Simulation summary

[RPBE] Cs3Ag3Bi2(0001) (R-3m, No. 166) (remark: on (0001), next to Bi and Cs): transition-state energy for splitting H2 in RPBE = 1.82 eV